AgF6Zr in P-1, #2, wavelength: 193
functional: HSE06 with independent particles, at long wavelengths
HSE06 independent-particle refractive index in the long-wavelength limit: 1.54
Δn(ω→0) (IPA on HSE06 bands): 0.088

ordered Ga0.75Al0.25Se in P6_3mc, #186
functional: r2SCAN+rVV10
total magnetic moment per atom: 0.00 Bohr magnetons per atom